DFT results

At the DFT-LDA level, tetragonal MoAu₆Zn [#123] (remark: doubtful: a missing or small moment may come from starting with too little spin, or none) shows an average DOS within approximately ±0.2 eV of the Fermi level of 0.991 states/eV per atom and a highest spin magnetic moment among all atomic sites of 0.000 μB.
According to GGA-PBEsol, cubic MoNiAl₂ [#225] (biaxially strained by +1% in the (001) plane) has a ρ of 6.445 g/cm³, a mean nearest-neighbour distance of 2.594 Å, a distance from molybdenum to the closest atom in its first coordination shell of 2.594 Å, a maximum distance from Mo to its first-shell neighbors of 2.594 Å and an out-of-plane strain normal to (001) of -1.150 %.
At the MACE-MPA-0 (machine-learned potential) level, rhombohedral V₆Mo [#148] (+3% equibiaxial strain in (0001), other strain components zero) shows an energy relative to the unstrained structure of 28.60 meV atom⁻¹ and an avg. in-plane stress (+ = tension) of 10.33 GPa.
At the PET-OMAD-S (machine-learned potential) level, orthorhombic Zr₄CN [#65] (+2% equibiaxial strain in (010), other strain components zero) (remark: without LO-TO splitting) shows a maximum zone-center phonon frequency (no LO-TO splitting) of 597 cm⁻¹.
At the HSE level, MgB2GeO6 [R-3] shows a calculated minimum vertical band gap of 6.752 eV.
At the M11 level, HfPbO4 [I-4m2] shows a calculated band gap Eg of 7.51 eV.
At the GGA-PBEsol level, cubic Ru₄NiPt₃P₄ [#215] shows a volume of 13.9 A^3/atom.
At the GGA-PBEsol level, NiCoGa2 [P4/mmm] shows a volume of 11.7 A^3/atom.